Computed values

1. 4H-Ge [P63/mmc], under +3% shear between [11-20] and [1-100]: SevenNet-l3i5 (machine-learned potential) energy relative to the unstrained cell 1.771 meV/atom, shear stress 0.794 GPa
2. 4H-ZnS, uniaxial strain ∥ [1-100]: -1%: Stillinger-Weber (force field) energy relative to the unstrained cell 0.404 meV/atom, uniaxial stress, positive in tension -0.678 GPa
3. trigonal Ru2BiO6 [P-31m], (0001) biaxial strain, ε = +3%: r2SCAN meta-GGA energy relative to the unstrained cell 16.14 meV/atom, mean in-plane stress, positive in tension 7.316 GPa
4. monoclinic Ge3Si2C [Cm], +2% (001) biaxial strain, out-of-plane dimension fixed: PET-OMat-S (machine-learned potential) energy relative to the unstrained cell 9.359 meV/atom, mean in-plane stress, positive in tension 4.051 GPa
5. ZrSi2 [Cmcm], +2% biaxial strain in the (010) plane, other dimensions held: PET-MAD-S 1.6 (machine-learned potential) energy relative to the unstrained cell 12.54 meV/atom, mean in-plane stress, positive in tension 5.598 GPa
6. trigonal Hg3Be5S7Se [P3m1], (10-10) biaxial strain, ε = +0.8%: PET-MAD-S 1.6+D3(BJ) (machine-learned potential) energy relative to the unstrained cell 0.844 meV/atom, mean in-plane stress, positive in tension 1.472 GPa
7. orthorhombic ordered In0.8Ga0.2As0.2Sb0.8 [Imm2], (001) biaxial strain, ε = -0.8%: r2SCAN meta-GGA (remark: doubtful) energy relative to the unstrained cell 0.951 meV/atom
8. high quartz (SiO2), uniaxial strain ∥ [0001]: +1.2%: DFT (PBEsol) energy relative to the unstrained cell 0.680 meV/atom, uniaxial stress, positive in tension 1.206 GPa
9. monoclinic HfPt2Se4Te2 [Cm], +2% (001) biaxial strain, out-of-plane dimension fixed: r2SCAN+D3(BJ) energy relative to the unstrained cell 8.521 meV/atom, mean in-plane stress, positive in tension 2.772 GPa
10. trigonal PdAu2In [P3m1], uniaxial strain ∥ [11-20]: -2.25%: DFT (PBEsol) (remark: doubtful) energy relative to the unstrained cell -0.071 meV/atom
11. monoclinic ordered In0.6Al0.2Ga0.2P0.4As0.6 [Pm], -2.4% strain along [001], no Poisson relaxation: PET-OMAD-S (machine-learned potential) energy relative to the unstrained cell 5.512 meV/atom, uniaxial stress, positive in tension -2.989 GPa
12. tetragonal RuCuAl4 [P4/mmm], (001) biaxial strain, ε = +2.25%: r2SCAN meta-GGA (remark: doubtful) energy relative to the unstrained cell 8.274 meV/atom
13. monoclinic Ba2SrIn2As4 [C2/m], +2.4% (001) biaxial strain, out-of-plane dimension fixed: r2SCAN meta-GGA energy relative to the unstrained cell 9.837 meV/atom, mean in-plane stress, positive in tension 2.132 GPa
14. triclinic ordered In0.5Ga0.5BAs2 [P1], (001) biaxial strain, ε = +1.5%: SevenNet-0+D3(BJ) (machine-learned potential) energy relative to the unstrained cell 1.767 meV/atom, mean in-plane stress, positive in tension 1.007 GPa
15. tetragonal MnNi6Ga [P4/mmm], uniaxial strain ∥ [001]: -2.4%: LAK (remark: doubtful) energy relative to the unstrained cell 1.657 meV/atom, uniaxial stress, positive in tension -1.853 GPa
16. monoclinic Cs2CoSeSF [Cm], +2% strain along [11-20], no Poisson relaxation: r2SCAN meta-GGA energy relative to the unstrained cell 2.532 meV/atom, uniaxial stress, positive in tension 1.725 GPa